Mo solute occupying a host-atom site in the Σ5 (210)/[001] symmetric tilt GB of fcc Cu, one Mo atom per 0.14 nm² of GB area, tension normal to the GB at 0 K, lateral lattice parameters fixed, 30-site bicrystal, minimum width 3.6 Å, GB spacing 12 Å, strain relative to the length of the clean bicrystal
functional: r²SCAN
distance between the Cu-Mo neighbours that the load stretches most (at 0% strain): 2.73 Å
radius of the largest empty sphere between nuclei at 0% strain: 2.0 Å